DFT results

formula; symmetry; case; method; remark; specific surface energy [J m-2]
BiCl8Sb; P2; (110) surface; r2SCAN+rVV10; -; 0.11
Mn2ZnAl3; Pmma; (001) surface; r²SCAN; -; 1.27
CdI2O2Sr2; P2_1/c; (011) surface; r2SCAN+rVV10; -; 0.51
As5Ir5Ta4; I-4; (121) surface; GGA-PBEsol; may be polar; 1.87
SSe2Tl6; P-3; (0001) surface; r2SCAN+rVV10; -; 0.21
AgBi4In3Mg; P-43m; (221) surface; r2SCAN+rVV10; -; 0.48
Ba2Sb; I4/mmm; (101) surface; r2SCAN+rVV10; -; 0.52
FeLuSi2; Cmcm; (061) surface; r²SCAN; -; 1.23